Computed values

When GaBr2 (space group C2/m, #12) (at 3 GPa) is calculated with GW (G₀W₀@r2SCAN), the calculated smallest direct gap is 4.400 eV and the median energy of the optical transitions is 8.850 eV.
We ran hybrid DFT (HSE06) on RhBiSe (space group P213, #198) (at 1.5 GPa) and found that its calculated smallest direct gap is 1.076 eV and its median energy of the optical transitions is 2.868 eV.
We ran DFT (r2SCAN) on Bi2GaS4I (space group C2/m, #12) and found that its calculated smallest direct gap is 1.615 eV.
We ran r2SCANh on K4Pt2Te3Se (space group Cm, #8) ((100) biaxial strain, ε = +1.6%) and found that its calculated smallest direct gap is 1.973 eV.
When C10H6Se2 (space group P-1, #2) is calculated with rVV10, the calculated smallest direct gap is 2.177 eV.
When CuAg3Hg2Si2S8 (space group P1, #1) (at 1.5 GPa) is calculated with M06-HF, the calculated smallest direct gap is 7.053 eV.
We ran PBE0 on Cs3RbOI2 (space group Immm, #71) ((001) biaxial strain, ε = -1%) and found that its calculated smallest direct gap is 2.654 eV.
We ran hybrid DFT (HSE06) on rhombohedral perovskite LaCrO3 and found that its calculated smallest direct gap is 4.484 eV and its largest spin moment on one atom is 2.794 μB. Experiment gives LaCrO3 (orthorhombic, Pnma) an optical gap of 3.4 eV (optical measurement). Experiment gives LaCrO3 (perovskite, Pnma) an ordered moment of 2.8 μB (for Cr).
We ran hybrid DFT (HSE06) on Ba2TiO4 (space group I4/mmm, #139) and found that its calculated smallest direct gap is 3.489 eV and its hole mass (harmonic mean over directions) is 1.228 m_e.
We ran GLLB-SC on Pb2CdZnSe4 (space group Pm, #6) and found that its calculated smallest direct gap is 2.755 eV.
When InGaAl6P8 (space group Cm, #8) is calculated with r2SCAN0, the calculated smallest direct gap is 3.311 eV.
When Pb2Lu2O5 (space group P4/mmm, #123) is calculated with DFT (r2SCAN), the calculated smallest direct gap is 0.819 eV.
When antimonselite (Sb2Se3) is calculated with PBE0-1/3, the calculated smallest direct gap is 2.442 eV and the median energy of the optical transitions is 4.390 eV. Experimentally, it has a smallest direct gap of 1.17 eV (orthorhombic, 298 K).
When scheelite LuVO4 is calculated with DFT (LDA), the calculated smallest direct gap is 2.480 eV. Experimentally, LuVO4 (I41/amd) has a band gap of 3.8 eV (single crystal).
We ran DFT (r2SCAN) on KLuO2 (space group R-3m, #166) and found that its calculated smallest direct gap is 4.307 eV.
We ran DFT (LDA) on CsVBr6 (space group F-43m) (remark: doubtful: the gap is so narrow that the bands may be crossed or inverted) and found that its calculated smallest direct gap is 0.100 eV.
When Si3H10Cl2N2O4 (space group P-1, #2) is calculated with HSE06+D3(BJ) (remark: doubtful: the cell isn't fully relaxed), the calculated smallest direct gap is 6.343 eV and the hole mass (harmonic mean over directions) is 3.489 m_e.
When a freestanding sheet of Ga4TeSeS2 (ε = +1.5% along the shortest lattice translation, zero transverse strain) is calculated with MS2, the calculated smallest direct gap is 1.855 eV.
We ran PBEsol+D3(BJ) on ZnTl3AsSe4 (space group P1, #1) (+1% (001) biaxial strain, out-of-plane dimension fixed) and found that its calculated smallest direct gap is 0.204 eV.
When Hg3MgS4 (space group Amm2, #38) is calculated with hybrid DFT (HSE06), the calculated smallest direct gap is 1.161 eV.
We ran mBEEF on Pb2HgTe2Cl2 (space group C2/m) and found that its calculated smallest direct gap is 1.552 eV.
We ran DFT-PBEsol on BaZrF6 (space group Fm-3m, #225) ((110) biaxial strain, ε = -2.25%) and found that its calculated smallest direct gap is 7.080 eV.
We ran DD-RSH-CAM on B2Br3I3 (space group P-6, #174) (at 3 GPa) and found that its calculated smallest direct gap is 4.047 eV.
When Kr (space group Fm-3m, #225) (at 3 GPa) is calculated with revTPSS, the calculated smallest direct gap is 7.960 eV. Experimentally, Kr (solid, Fm-3m) at ambient pressure has a band gap of 11.7 eV (from Wannier series limit, n=2 and 3 lines, optical exciton series).